Calculated properties

Formula; Space group; System; Method; Remark; Result
ordered CdS0.5Se0.5; P3m1; +1.5% uniaxial strain along [11-20]; PBEsol; -; electron effective mass m* 0.08 m0
Mn1 O8 Zn6; Fm-3m; -; PBE0; -; highest spin magnetic moment among all atomic sites 2.961 μ_B
Ga3AlO6; R32; R32 order with 38% unlike pairs; PBEsol; -; "volumetric mass density 5.838 g/cm3; mean nearest-neighbour distance 1.906 Å; cell parameter a 4.950 Å; cell parameter along the c axis 26.71 Å"
KScSn2O6; P4/mmm; -; PBEsol; -; "volumetric mass density 5.418 g/cm3; mean nearest-neighbour distance 2.153 Å; cell parameter a 3.986 Å; cell parameter along the c axis 8.053 Å; average Sc-site bond length (12 nearest neighbors) 2.652 Å"
PtCu3; C2/m; -; r²SCAN; -; "shortest Cu–neighbor distance in the first coordination shell 2.543 Å; longest Cu–X distance (X = first-shell neighbor) 2.732 Å"
Ag2 Cu1 Sn1; Pmm2; +3% shear strain between [001] and [100]; PBEsol; -; "mean nearest-neighbour distance 2.797 Å; shortest Cu–neighbor distance in the first coordination shell 2.771 Å; longest Cu–X distance (X = first-shell neighbor) 2.950 Å"
ordered Ge0.9Si0.1; R3m; -3.6% biaxial strain in the (0001) plane; PBE+D3; -; "elastic strain energy 32.51 meV per atom; average in-plane stress (σxx + σyy)/2 (tensile > 0) -6.572 GPa"
CaAl2ZrO6; P4/mmm; -; PBEsol; without LO-TO splitting; highest Γ-point phonon frequency 841 1/cm
CuGaSiO4; Cc; +1% biaxial strain in the (001) plane, other dimensions held; HSE06; -; theoretical lowest direct bandgap 2.308 eV
CoWP; Pnma; +1% uniaxial strain along [010]; LAK; -; theoretical band gap Eg 0.00 eV
Sb4Se3Te3; Pmn21; -0.5% biaxial strain in the (010) plane; HSE06@PBE; -; theoretical lowest direct bandgap 0.738 eV
Ge1 O6 Si1 Sn1; P1; -; LDA; -; theoretical band gap Eg 2.87 eV
Bi1 Ge2 Sb1 Se5; R3m; -; vdW-DF-cx; -; volume 26.8 Å³/atom
Cu2 Hg1 Si1 Te4; Ama2; -; r2SCAN+D3(BJ); doubtful: it includes the strain energy of another functional's geometry; formation energy per atom -0.09 eV/atom
Mo1 Re1 S3 Se1; P3m1; +2.4% biaxial strain in the (0001) plane; PBE; -; highest spin magnetic moment among all atomic sites 0.482 μ_B
Bi2 Te3; -; sheet; SCAN; -; theoretical band gap Eg 1.04 eV